1. 4H-SiC, gallium-hydrogen pair (Ga(Si)–H(i)), 4H polytype, 0 charge state, Si site with 4 C neighbors at 1.89–1.90 Å: r2SCAN meta-GGA (remark: such values missed their lab check) initial-state C 1s binding-energy shift from the perfect crystal (mean over 2 atoms 3.2 Å from the defect's centre) 0.08 eV, initial-state Si 2p binding-energy shift from the perfect crystal (one atom 3.3 Å from the defect's centre) -0.07 eV, initial-state Si 2p binding-energy shift from the perfect crystal (mean over 2 atoms 3.4 Å from the defect's centre) -0.11 eV, initial-state Si 2p binding-energy shift from the perfect crystal (mean over 2 atoms 3.6 Å from the defect's centre) -0.08 eV, initial-state C 1s binding-energy shift from the perfect crystal (one atom 5.1 Å from the defect's centre) -0.11 eV